ωB97X-D3(BJ) run on product complex of the vapor-phase ligand redistribution In(C2H5)(CH3)2 + Zn(C2H5)2 → In(C2H5)2(CH3) + Zn(C2H5)(CH3), total electron spin 0 finished: r_In–C (bond cleaved in the reaction) = 2.76 Å, Mayer bond order of the In–C bond broken in the reaction = 0.11, r_Zn–C (bond cleaved in the reaction) = 2.93 Å, Mayer bond order of the Zn–C bond broken in the reaction = 0.06, In–C distance (bond formed in the reaction) = 2.19 Å, Mayer bond order for the indium–carbon bond established in the course of the reaction = 0.93